First-principles data

DFT-LDA gives InGaS2 [P3m1] (on the lattice of InGaSe2) a CBM effective mass of 0.15 m₀.

optB86b-vdW predicts that C8H6O4S2W [P-1] (at 2 GPa) has a CBM effective mass of 2.97 m₀.

mTASK predicts that NaSrHgBi [F-43m] (-1.5% biaxial strain in the (001) plane) has a CBM effective mass of 0.25 m₀.

rev-vdW-DF2 predicts that Sc2Se2S [R3m] has a CBM effective mass of 0.66 m₀.

DFT (r2SCAN) predicts that BaP3 [P21/c] (remark: doubtful) has a CBM effective mass of 0.79 m₀.

rev-vdW-DF2 predicts that Ag4SeF2 [I4/mmm] has a CBM effective mass of 0.38 m₀.

DFT (r2SCAN) predicts that Sn3SbO4F3 [R3] (remark: doubtful) has a CBM effective mass of 1.98 m₀.

TASK predicts that vacancy-ordered double perovskite Rb2SeBr6 has a CBM effective mass of 0.58 m₀.